Simulation summary

The (001) surface of NiTa2O6 [P42/mnm] (18.0 Å film) was studied in WC, where its electron affinity (EA) equals 5.9 eV.

Co<sub>5</sub>GeSi<sub>4</sub> [P4/m, #83] was studied in PET-OMat-S (machine-learned potential), where its elastic stiffness constant C<sub>11</sub> equals 193.7 GPa, its elastic stiffness constant C<sub>12</sub> equals 158.8 GPa, its elastic stiffness constant C<sub>13</sub> equals 177.5 GPa, its elastic stiffness constant C<sub>33</sub> equals 209.5 GPa and its elastic stiffness constant C<sub>44</sub> equals 51.77 GPa.

The neutral O interstitial (O<sub>i</sub>) in Ta<sub>5</sub>Zr<sub>3</sub>C<sub>8</sub> [Cm, #8] (supercell of 48 atoms) was studied in GGA-PBEsol, where its density of states within about 0.4 eV of the Fermi energy equals 0.273 states/eV per atom.

Within HSE06 hybrid DFT, Ge substituting for P (site 2 of 2) in Al7P4As3 [R3] (1 in 12) is found to have a computed width of the largest electronic gap close to E<sub>F</sub> of 1.780 eV and a computed highest occupied to lowest unoccupied eigenvalue gap of 0.000 eV.